Computed values

HfC (P63mc), neutral Hf vacancy (site 1 of 2), 32-atom cell, C-rich / PBE / ΔE$_{f}$ 7.9 eV
IrLaSi$_{3}$ (I4mm, #107), neutral Si vacancy (VSi) (4-fold site), 25-atom cell, from the pure elements / BLYP (remark: doubtful: it includes the strain energy of another functional's geometry) / ΔE$_{f}$ 1.1 eV
CdZnTe2 (P3m1), neutral Te interstitial, 36-atom cell, from the pure elements / PBE / ΔE$_{f}$ 1.6 eV
laitakarite (Bi$_{4}$Se$_{3}$) (R$\bar{3}$m, #166), neutral Se-on-Bi antisite defect (SeBi) (next to 3 Bi and 3 Se), 28-atom cell, Se-rich / PBE+D3 / ΔE$_{f}$ -1.0 eV
CdO$_{6}$Zn$_{5}$ (P3m1, #156), neutral Li interstitial (Li$_\text{i}$), 36-atom cell, from the pure elements / optB88-vdW (remark: doubtful: it includes the strain energy of another functional's geometry) / ΔE$_{f}$ -1.6 eV
Ba$_{4}$Nb$_{2}$O$_{9}$ (P6$_{3}$/m, #176), neutral Ba vacancy (VBa) (site 1 of 3), 30-atom cell, from the pure elements / SevenNet-0 (machine-learned potential) / ΔE$_{f}$ 7.8 eV
Sc3InN4 (Cmmm), neutral N vacancy (next to 2 In and 4 Sc), 32-atom cell, from the pure elements / PBEsol / ΔE$_{f}$ 2.4 eV
kochkarite (PbBi4Te7) (P-3m1), neutral Pb-on-Bi antisite (site 1 of 2), 36-atom cell, from the pure elements / LDA (remark: doubtful: it includes the strain energy of another functional's geometry) / ΔE$_{f}$ 0.2 eV